DFT results

According to LDA, monoclinic NbSO (#6) (remark: doubtful: it includes the strain energy of another functional's geometry) has a ΔH<sub>mix</sub> relative to NbO<sub>2</sub> (R3m) and NbS<sub>2</sub> (R3m) of 4.050 meV per atom.
At the LDA level, monoclinic Nb<sub>2</sub>SO<sub>3</sub> (#6) (remark: doubtful: it includes the strain energy of another functional's geometry) shows a ΔH<sub>mix</sub> relative to NbO<sub>2</sub> (R3m) and NbS<sub>2</sub> (R3m) of 34.97 meV per atom.
At the HSE06+D3(BJ) level, Nb2S3O (Pm) (remark: doubtful: the cell and its end members may not have kept one structure) shows a ΔH<sub>mix</sub> relative to NbO<sub>2</sub> (R3m) and NbS<sub>2</sub> (R3m) of -2.168 meV per atom.